[DFT-PBEsol] TiFePt2, (100) surface slab, film thickness ca. 8 Å, Miller indices {110} in the underlying tetragonal lattice, Ni substitution at the outermost Fe positions (remark: doubtful): work function = 4.70 eV
[DFT-PBEsol] tetragonal MgInSnBi [P4mm], (110) slab, 7.3 Å thick film: work function = 4.09 eV
[HISS] tetragonal CaRhSi [P4/nmm], (100) slab, 6.1 Å thick film: work function = 3.62 eV
[DFT-PBEsol] orthorhombic SrAuGa2Sn [Imm2], (010) slab, 9.3 Å thick film: work function = 3.87 eV
[DFT-r2SCAN] Hf6PtP2 [P-62m], (10-10) surface, 19.0 Å film: work function = 3.92 eV
[DFT-r2SCAN] monoclinic TaMo3 [C2/m], (100) slab, 7.9 Å thick film: work function = 3.99 eV
[DFT-PBEsol] hexagonal Nb2Mn3Al [P63/mmc], (10-10) slab, 4.2 Å thick film: work function = 4.03 eV
[HSEsol] monoclinic Zr3CoBi [P21/m], (001) slab, 13.9 Å thick film: work function = 3.34 eV